DFT results

[PBE0-D3(BJ)/SMD//B3LYP-D4] the aqueous cleavage of the Si-N bond of SiH2(NH2)-NHSiH3 (a cluster model of hydrogen-rich nitride or polysilazane) by water (helped by H3PO4), 3 further explicit waters, etchant at 1 mol/L, associative path (remark: this method missed its lab check; no saddle was found, so a constrained structure stands in for it): free-energy change at 25 °C on going from the separated reactants to the sixth transition state (cleavage of the Si-N bond) = -10.0 kJ/mol